{"compound": "C₂H₁₀GaN", "space_group": "No. 15", "method": "r2SCAN+rVV10", "2p-projected electron count per N site in the occupied bands": 3.6, "centroid of the occupied N 2p PDOS (E_VBM = 0) [eV]": -4.76, "1s-projected electron count per H site in the occupied bands": 0.8, "centroid of the occupied H 1s PDOS (E_VBM = 0) [eV]": -3.37, "4s-projected electron count per Ga site in the occupied bands": 0.9, "centroid of the occupied Ga 4s PDOS (E_VBM = 0) [eV]": -4.96}
{"compound": "CeNdGeCl₂", "space_group": "No. 156", "method": "r2SCAN+rVV10", "5d-projected electron count per Ce site in the occupied bands": 1.8, "centroid of the occupied Ce 5d PDOS (E_VBM = 0) [eV]": -2.86, "4f-projected electron count per Ce site in the occupied bands": 1.2, "centroid of the occupied Ce 4f PDOS (E_VBM = 0) [eV]": -0.11, "5d-projected electron count per Nd site in the occupied bands": 1.8, "centroid of the occupied Nd 5d PDOS (E_VBM = 0) [eV]": -2.68}
{"compound": "Ca₆SnO₈", "space_group": "No. 225", "method": "r2SCAN meta-GGA", "5s-projected electron count per Sn site in the occupied bands": 0.8, "centroid of the occupied Sn 5s PDOS (E_VBM = 0) [eV]": -6.43, "5p-projected electron count per Sn site in the occupied bands": 1.0, "centroid of the occupied Sn 5p PDOS (E_VBM = 0) [eV]": -2.71, "2p-projected electron count per O site in the occupied bands": 5.3, "centroid of the occupied O 2p PDOS (E_VBM = 0) [eV]": -1.03}
{"compound": "LaAu₂Sn₃", "space_group": "No. 12", "method": "r2SCAN meta-GGA", "5d-projected electron count per La site in the occupied bands": 2.3, "occupied La 5d band center relative to the Fermi level [eV]": -2.73, "4f-projected electron count per La site in the occupied bands": 0.2, "occupied La 4f band center relative to the Fermi level [eV]": -1.85, "5d-projected electron count per Au site in the occupied bands": 9.6, "occupied Au 5d band center relative to the Fermi level [eV]": -5.12}
{"compound": "La₂HgI₆", "space_group": "No. 162", "method": "r2SCAN+rVV10", "5d-projected electron count per La site in the occupied bands": 1.7, "4f-projected electron count per La site in the occupied bands": 0.2, "centroid of the occupied La 4f PDOS (E_VBM = 0) [eV]": -2.02, "5d-projected electron count per Hg site in the occupied bands": 10, "centroid of the occupied Hg 5d PDOS (E_VBM = 0) [eV]": -4.70, "5p-projected electron count per I site in the occupied bands": 5.3}
{"compound": "CoPd₅Cu₂", "space_group": "No. 139", "method": "r2SCAN meta-GGA", "3d-projected electron count per Co site in the occupied bands": 7.5, "occupied Co 3d band center relative to the Fermi level [eV]": -2.99, "4d-projected electron count per Pd site in the occupied bands": 9.4, "occupied Pd 4d band center relative to the Fermi level [eV]": -2.82, "3d-projected electron count per Cu site in the occupied bands": 9.8, "occupied Cu 3d band center relative to the Fermi level [eV]": -2.31}
{"compound": "GaSe", "space_group": "No. 12", "method": "r2SCAN+rVV10", "4s-projected electron count per Ga site in the occupied bands": 1.1, "centroid of the occupied Ga 4s PDOS (E_VBM = 0) [eV]": -6.43, "4p-projected electron count per Ga site in the occupied bands": 1.8, "4p-projected electron count per Se site in the occupied bands": 4.4, "centroid of the occupied Se 4p PDOS (E_VBM = 0) [eV]": -2.94}
{"compound": "beta-LiSn", "method": "r2SCAN meta-GGA", "5s-projected electron count per Sn site in the occupied bands": 1.5, "occupied Sn 5s band center relative to the Fermi level [eV]": -7.22, "5p-projected electron count per Sn site in the occupied bands": 3.0, "occupied Sn 5p band center relative to the Fermi level [eV]": -2.76}
{"compound": "BaCoZn₂Ga", "space_group": "No. 123", "method": "r2SCAN meta-GGA", "4s-projected electron count per Ga site in the occupied bands": 1.6, "occupied Ga 4s band center relative to the Fermi level [eV]": -6.19, "4p-projected electron count per Ga site in the occupied bands": 2.9, "occupied Ga 4p band center relative to the Fermi level [eV]": -2.42}
{"compound": "LiCl₂F₈", "space_group": "No. 15", "method": "r2SCAN+rVV10", "3p-projected electron count per Cl site in the occupied bands": 3.2, "occupied Cl 3p band center relative to the Fermi level [eV]": -5.69, "2p-projected electron count per F site in the occupied bands": 5.3, "occupied F 2p band center relative to the Fermi level [eV]": -3.14}
{"compound": "Fe25Si9", "space_group": "P-3", "method": "r2SCAN meta-GGA", "3d-projected electron count per Fe site in the occupied bands": 6.8, "occupied Fe 3d band center relative to the Fermi level [eV]": -2.68, "3p-projected electron count per Si site in the occupied bands": 3.2, "occupied Si 3p band center relative to the Fermi level [eV]": -4.63}
{"compound": "TiCr₃Ni₁₂", "space_group": "No. 123", "method": "r2SCAN meta-GGA", "3d-projected electron count per Ti site in the occupied bands": 3.0, "occupied Ti 3d band center relative to the Fermi level [eV]": -2.84, "3d-projected electron count per Cr site in the occupied bands": 5.1, "occupied Cr 3d band center relative to the Fermi level [eV]": -2.41, "3d-projected electron count per Ni site in the occupied bands": 8.8, "occupied Ni 3d band center relative to the Fermi level [eV]": -2.13}
{"compound": "Gd₃Co₂Ge₃", "space_group": "No. 63", "method": "r2SCAN meta-GGA", "4s-projected electron count per Ge site in the occupied bands": 1.4, "occupied Ge 4s band center relative to the Fermi level [eV]": -8.71, "4p-projected electron count per Ge site in the occupied bands": 3.1, "occupied Ge 4p band center relative to the Fermi level [eV]": -2.61}
{"compound": "PdNTe", "space_group": "P21/c", "method": "r2SCAN+rVV10", "5p-projected electron count per Te site in the occupied bands": 4.0, "occupied Te 5p band center relative to the Fermi level [eV]": -3.85}
{"compound": "LaMg₁₂", "space_group": "No. 139", "method": "r2SCAN meta-GGA", "5d-projected electron count per La site in the occupied bands": 3.2, "occupied La 5d band center relative to the Fermi level [eV]": -1.20, "4f-projected electron count per La site in the occupied bands": 0.1, "occupied La 4f band center relative to the Fermi level [eV]": -0.89}
{"compound": "Y₂Pt₄Ga₃", "space_group": "No. 64", "method": "r2SCAN meta-GGA", "4p-projected electron count per Ga site in the occupied bands": 2.3, "occupied Ga 4p band center relative to the Fermi level [eV]": -3.88}